Calculations on an unsupported 6-cation-layer (100) slab cleaved from ferroelectric o-ZrO2 (Pca21) (P ∥ c, bare 1×2 slab cell, 1 Al-for-Zr and 1 F-for-O substitutions per 51 Å², dopants in the top cation layer) with PBEsol on r²SCAN+rVV10 geometries (remark: not checked against measurements; the doped film is only metastable) yield a ΔE_sol per Al dopant, α-Al2O3 + HF → m-ZrO2 + H2O of -1.420 eV per Al and a ΔE_vac(doped) − ΔE_vac(undoped) with ΔE_vac taken as dopant-side face minus far face of 0.72 eV. With PBEsol on HSE06 geometries, we obtain for a Ga atom occupying an Al lattice site next to a C atom occupying an O lattice site in α-aluminum oxide (R-3c) (charge +1, spin 1/2, about C1 symmetry, nucleus: O with 3 Al at 1.81 to 1.98 Å and 1 Ga at 2.08 Å, 2.56 Å from the atom with the most spin) (remark: this charge is never the stable one) an isotropic hyperfine parameter a for ¹⁷O of -15.4 MHz, an axial component of the ¹⁷O hyperfine tensor, (A∥ − A_iso)/2 of -12.0 MHz, a ¹⁷O NQCC of 2.27 MHz and a local spin population from Voronoi analysis of 0.072 electrons. With PBEsol on rescaled r²SCAN geometries, we obtain for a free-standing 1.95 nm thick (100) film of orthorhombic titanium monosilicide (Pnma) (24 atomic planes, Ti termination top and bottom, bulk-truncated d12(Ti–Si) = 0.86 Å, 300 K, I ∥ [010]) (remark: not checked against measurements; very sensitive to the Fermi level) a ballistic conductance per unit width of 4.95 G₀/nm, a ballistic electrical conductance divided by cross-section area of 0.197 ×10¹⁵ S/m², a ballistic G/A as a fraction of the bulk value of 0.751 and an electrical conductivity normalized to the bulk value for the same constant relaxation time of 0.410. Calculations on the band of the C-C stretch of CH bonded to two C and Ru (the lower in wavenumber of 2 such; one mode per cell) at the reacting site after the step Si-H* + RuCp2 → Si-Ru(C5H5)* + CpH on Si(100)-(2×1), with one H on each dimer atom (1.2 nm² cell) with r²SCAN+rVV10 (remark: the product may have lower forms) yield a ν̃_harm of 1120 cm^-1 and a harmonic freq. (deuterated, H → D) of 1063 cm^-1. Calculations on the gas-phase ligand exchange NiCp(NO) + AlH3 → NiH(NO) + AlH2Cp with transition-state theory with Eckart tunneling on r²SCAN-D4//ωB97X-D3(BJ) (remark: not checked against measurements; in ωB97M-V at 300 °C it's limited by the products' separation, so only an upper bound; spin-contaminated; overstated, as the saddle lies below the reactants) yield a log10 of the high-pressure-limit rate constant (cm³ molecule⁻¹ s⁻¹) at 100 °C of -28.3, a log10 of the high-pressure-limit rate constant (cm³ molecule⁻¹ s⁻¹) at 200 °C of -23.7, a log10 of the high-pressure-limit rate constant (cm³ molecule⁻¹ s⁻¹) at 300 °C of -20.6 and a log10 of the high-pressure-limit rate constant (cm³ molecule⁻¹ s⁻¹) at 400 °C of -18.5. With HSE06 on r²SCAN geometries, we obtain for an extra Zn atom in amorphous Zr2Al2O7 (charge +2, mean over cells) (remark: not checked against measurements; a learned potential made the glass; a lower path may be missing) an Em for migration 10 Å away from the lowest-energy site of 2.37 eV. Calculations on a surface Cu atom (bonded to 9 Cu, and to W of the adsorbate; 0.1 Å above the adsorbate-free surface's top heavy atom; one of 3 alike) beside the adsorbed product of the step WCl4* → WCl3* + Cl* (earlier: WCl5 dissociates at its bond to Cl) on bare Cu(111) (coverage 1.14 per nm²) with r²SCAN+rVV10 (remark: the product may have lower forms) yield a Cu-Cu bond length (min) of 2.47 Å, a largest bonded Cu–Cu distance of 2.58 Å and a length of the Cu-W bond to the adsorbed species of 2.98 Å. Calculations on interstitial B at the metastable form of the coincidence interface of Si-terminated NiSi2(111) with N-terminated TiN(111) (one solute atom per 0.88 nm², matched at 7:12 surface cells, rotated by 10.9°, TiN strained by -2.8% and -2.8%) with r2SCAN (remark: this method missed its lab check; an idealized interface, with no sites tried inside the TiN; the clean interface may be only metastable; the conductor would break within itself first; the fracture surfaces are metastable) yield a ΔW_sep per solute atom (Rice-Wang), solute on the TiN fracture surface, negative for embrittlement of -2.58 eV and a change in Griffith work of interfacial separation due to the solute, per unit area, solute on the TiN free surface after cleavage of -0.47 J m-2. With r2SCAN, we obtain for Sn on Si's site next to interstitial H in alpha-quartz SiO2 (P3221) (net spin 1 μB at charge 0 and 0 μB at charge -1) (remark: it has rearranged away from the named sites; the carrier changes its orbital on the way; such barriers missed their lab check, and real ones can be far lower) an Eb,n (classical, CC diagram, q = 0 before capture) of 0.83 eV, a Marcus-theory energy barrier to electron capture, initial charge 0 of 0.34 eV and a Marcus hole-capture barrier, q = -1 of 0.64 eV. With B3LYP-D4/C-PCM, we obtain for the aqueous cleavage of the Si-O bond of SiF3-OGa(OH)2(H2O) (a cluster model of a silicate of Ga) by F⁻ (3 further explicit waters, etchant at 1 mol/L, associative path) (remark: this method missed its lab check; the metal has fewer neighbors than in many solids, so may react far more easily than its film; the metal may hold too few waters; forms with a further bridge, which can be much lower, were left out) a Gibbs free energy rise ΔG (25 °C, between the two barrier-defining points of ωB97M-V) of 26.0 kJ/mol. Calculations on an ordered monolayer of the carboxylic acid C11H5F17O2 (R-COOH → RCOO* + ½ H2, R = 1H,1H,2H,2H-perfluorodecyl) on bare WC(0001), ending in W (2.73 molecules/nm², 1 per cell) with r²SCAN+rVV10 on rev-vdW-DF2 geometries (remark: not checked against measurements) yield a surface work function prior to functionalisation of 5.15 eV. Calculations on an F atom (bonded to Si of the surface; F-surface Si 1.60 Å; one of 2 alike) of reacted ClF3 (split into Cl (on Ge) and 3 × F (on Si)) on bare Si0.5Ge0.5(100) slab with surface dimers buckled in a p(2 × 2) pattern (surface coverage 0.82 nm⁻²) with PBEsol ΔSCF on r²SCAN+rVV10 geometries (remark: not checked against measurements; one random arrangement of the alloy; other products may be lower) yield a F 1s core-level shift vs. the mean of the 3 F atoms bonded to Cl in gas-phase ClF3 of -2.91 eV. Calculations on a Ga atom (bonded to 3 Cl, and to O of the surface) of intact adsorbed GaCl3 on hydroxylated monoclinic HfO2(-111) surface (2.3 terminal OH/nm², 2.3 bridging OH/nm²) (surface coverage 0.76 nm⁻²) with r²SCAN+rVV10 yield a length of the shortest gallium–chlorine bond of 2.14 Å, a largest bonded Ga–Cl distance of 2.23 Å, a Ga–O(surf) bond length of 1.86 Å and a Δz above the uppermost heavy atom of the adsorbate-free surface of 1.2 Å. Calculations on an interface-adjacent O vacancy for o-HfO2(100) on a-SiO2 (orthorhombic HfO2, 3.0 Å from interface 2, Hf CN = 4) with HISS (remark: one site in one model; the same calculation in HSE06 missed its lab check) yield an ε(0/-2) above the valence band of orthorhombic-phase HfO2 of 5.98 eV. With HSE06 on r²SCAN+rVV10 geometries, we obtain for aluminum and niobium co-doped o-HfO2 (Pbcn), dopant contents 6.25% Al and 6.25% Nb of cation sites (in-plane cell vectors of the polar phase's (001) plane scaled by -2% biaxial strain, own orientation of lowest energy, one special quasi-random Hf28Al2Nb2O64 cell) (remark: not checked against measurements) a calculated band gap (counting any defect levels) of 5.05 eV. With PBEsol on HSE06 geometries, we obtain for substitutional Be next to substitutional Al in diamond (carbon) (charge 0, spin 1/2, about Cs symmetry, nucleus: C with 4 C at 1.53 to 1.54 Å, 2.41 Å from the atom with the most spin, mean of 2 alike) an A_iso(¹³C) of 13.4 MHz, a dipolar part of the ¹³C hyperfine interaction, (A∥ − A_iso)/2 of 4.27 MHz and a local spin population from Voronoi analysis of 0.030 electrons. With PBEsol at r²SCAN's lattice, we obtain for a C vacancy next to a P atom occupying a C lattice site in 4H-silicon carbide (4H polytype, charge -1, C1 symmetry, atom: the defect's P, with 4 Si as neighbours) (remark: the structure may be metastable in r2SCAN) a highest single-atom vibrational wavenumber with all other atoms frozen of 453 cm^-1. With DD-RSH-CAM, we obtain for interstitial Ti in ferroelectric LiTaO3 (R3c) (remark: a lower state may be missing; the guest may have taken a host atom's site; less sure for a partly filled d or f shell; this method missed its lab check) a (+/3+) transition level below the conduction band of 0.77 eV and a (0/+) donor level below the conduction band of 0.59 eV. With one-shot HSE06 on r²SCAN+rVV10 orbitals and geometries, we obtain for a free-standing rutile (P42/mnm) GeO2(110) slab with 6 cation layers ((2×1) supercell, clean surfaces, 2 N_O + 1 V_O per 36 Å², dopants in the outermost cation layer) (remark: not checked against measurements) a dopant solution energy referenced to NH3 (taken up) and H2O (released) of 1.451 eV per N. Calculations on the transition state (TS) of RhH(PF3)3 + N2O → RhH(O)(PF3)3 + N2, a gas-phase oxygen transfer (step 1 of 2 along the triplet reaction coordinate) with ωB97X-D3(BJ) yield a N–O separation for the bond that undergoes scission in the reaction of 1.35 Å, a N–O Mayer BO (bond cleaved in the reaction) of 1.02, a distance between the Rh and O atoms that become bonded in the reaction of 2.20 Å and a Mayer bond order of the Rh–O bond formed in the reaction of 0.47. Calculations on a Zn atom (bonded to 4 O; 3.54 Å from the defect) at an O vacancy holding one H (charge +1; as H on metal; the missing O was bonded to 1 Ga and 3 Zn; nearest metals Ga at 1.7 Å, Zn at 2.0 Å, Zn at 2.3 Å, Zn at 2.4 Å and Zn at 3.4 Å) in amorphous gallium-zinc oxide (1:5 Ga:Zn) with r2SCAN (remark: such values missed their lab check; a learned potential made the glass) yield a ⁶⁷Zn quadrupolar coupling constant C_Q of 15.6 MHz and an asymmetry ηQ of the quadrupole coupling tensor of 0.61. With LAK on r²SCAN geometries, we obtain for a Zn atom (bonded to 4 O; 3.18 Å from the defect) at an O vacancy with one H 2.6 Å away (charge -1; as H on metal; the missing O was bonded to 2 In and 2 Zn; the metals nearest to the vacant site are Zn at 1.6 Å, In at 1.9 Å, In at 2.1 Å, Zn at 2.5 Å and Zn at 3.5 Å) in amorphous multicomponent oxide with In, Ga and Zn cations in a mole ratio of 2:1:1 (remark: such values missed their lab check; a learned potential made the glass; metals trap two of the electrons, and in HSE06 such forms are almost never as stable as charge +1; the sign means little, as η is near 1) a ⁶⁷Zn quadrupolar coupling constant C_Q of -20.4 MHz. Calculations on N interstitial migration in cubic niobium monocarbide (Fm-3m) (P_NH3 = P_H2 = 1 bar, hypothetical dilute solution with compound formation suppressed) with r²SCAN+rVV10 + harmonic transition-state theory on rescaled r²SCAN geometries and vibrations (remark: not checked against measurements; the defect's cell may have distorted, which slightly raises its energy; the barrier differs much at the rougher settings that chose the path) yield a log10 permeability in atoms/(m·s) at 100 °C of -47.2, a log10 permeability in atoms/(m·s) at 400 °C of -15.5 and a log10 permeability in atoms/(m·s) at 800 °C of -0.6. With r2SCAN, we obtain for polar orthorhombic (Pca21) HfO2 with Lu on 6.25% of the cation sites and compensating vacancies on 1.56% of the O sites ((111) thin film, in-plane biaxial strain -2%, one Hf30Lu2O63 quasirandom supercell, homogeneous ferroelectric switching along the polar/spacer layer-exchange path) (remark: the same calculation in r2SCAN+rVV10 missed its lab check; real films switch at far lower fields) a forward-switching intrinsic Ec, from the steepest gradient of the energy–polarization path of 12.5 MV/cm and an intrinsic coercive field from the maximum slope of the switching path, backward of 11.1 MV/cm. With HSE06, we obtain for an O vacancy near the interface of SiO2 on the polar faces of 4H-SiC (5.2 Å into the amorphous SiO2 from interface 1, the Si face, (0001), of 4H-SiC against SiO2, total charge +1, reaction: Si-H-Si → Si-Si + H on a nearby anion) (remark: one path at one site in one model; the products have a lower arrangement; not checked against measurements) an activation energy for the reverse reaction, Ea,r of 1.49 eV and a reaction energy (negative = exothermic) of 0.95 eV. Calculations on an F atom (bonded to N; one of 3 alike) of intact adsorbed NF3 on adsorbate-free Co(0001) (surface coverage 1.19 nm⁻²) with r²SCAN+rVV10 (remark: at best metastable, as a reacted form is lower) yield a bond distance R(F–N) of 1.40 Å and a Δz above the uppermost heavy atom of the adsorbate-free surface of 2.8 Å. Calculations on a Zn atom (bonded to 4 O; 3.60 Å from the defect) at interstitial H (charge -1; as H on metal; nearest metals Ga at 1.7 Å, Zn at 1.7 Å, Ga at 2.6 Å, Zn at 2.9 Å and Zn at 3.3 Å) in amorphous gallium-zinc oxide (1:2 Ga:Zn) with r2SCAN (remark: not checked against measurements; a learned potential made the glass; usually not the lowest form at this charge; without the cell's charged background, about 0.2 eV higher per unit of positive charge; with the core hole its sign may differ) yield a Zn 1s binding energy shift in the initial-state approximation, relative to the Zn mean in the pristine film of -0.02 eV and a ΔEB(Zn 1s, initial state) with respect to the same site in the defect-free cell of 0.06 eV. With r2SCAN, we obtain for a Ga atom (bonded to 5 O; 3.47 Å from the defect) at an O vacancy holding one H (charge -1; as H on metal; the missing O was bonded to 1 In, 1 Ga and 2 Zn; nearest metals Zn at 1.3 Å, Ga at 1.9 Å, Zn at 1.9 Å, In at 2.6 Å and Ga at 3.2 Å) in amorphous InGaZnO4 (cooled at 3 K/ps) (remark: not checked against measurements; a learned potential made the glass; it may ionize in a larger cell; metals trap two of the electrons, and in HSE06 such forms are almost never as stable as charge +1; without the cell's charged background, about 0.2 eV higher per unit of positive charge; with the core hole its sign may differ) a Ga 1s binding energy shift in the initial-state approximation, relative to the Ga mean in the pristine film of -0.30 eV and a ΔEB(Ga 1s, initial state) with respect to the same site in the defect-free cell of 0.09 eV. With HSE06, we obtain for a Ce atom occupying a Si lattice site in beta-silicon nitride (each chemical potential set to the energy per atom of the pure element) (remark: a hybrid suits this metal reservoir poorly; not checked against measurements) a charge-state -2 formation energy (EF at the VB maximum) of 10.84 eV. Calculations on TiN(111) with a full layer of F in place of the next N layer, with adsorbed O3 (non-dissociative adsorption, θ = 1.08 nm⁻²) with vdW-DF2 (remark: an idealized termination; at best metastable, as a reacted form is lower in r2SCAN+rVV10; a bond of the surface opens) yield a shortest bond length between an O atom of the adsorbate and an Ti atom of the surface of 2.07 Å. Calculations on the etch step *Ga + *OH + HF(g) + HF(g) → *Ga-F + HF(g) + H2O(g) (HF turning OH into H2O, with a second HF as the proton's relay) on hydroxylated (010) surface of β-Ga2O3, with terminal and bridging OH at 5.8 and 5.8 nm⁻² respectively (lateral cell size: 1.37 nm²) with HSE06-D3(BJ)//r²SCAN+rVV10 (remark: not checked against measurements; a better way to the gas may need less; a higher saddle may lie on the way; the saddle covers only a later part of the step) yield an overall energy barrier (largest increase from any state to a subsequent one, including desorption) of 1.97 eV. Calculations on CH3CH2I on Rh(111) with 2.5 Me-amd nm⁻² preadsorbed (1.57 nm² cell, Me-amd: N,N'-dimethylacetamidinate) with r²SCAN+rVV10//rev-vdW-DF2 (remark: the same calculation in rev-vdW-DF2 missed its lab check on clean surfaces; the slab's lower magnetic state isn't used) yield an Ead (negative = bound) of -1.24 eV.